Computed values

BEEF-vdW run on ordered MgYRh2Sn1.5Si0.5 [Cm] (remark: doubtful: it includes the strain energy of another functional's geometry) finished: ΔE_mix vs. P-3m1 MgYRh2Sn2 and P-3m1 MgYRh2Si2 = 0.511 meV per atom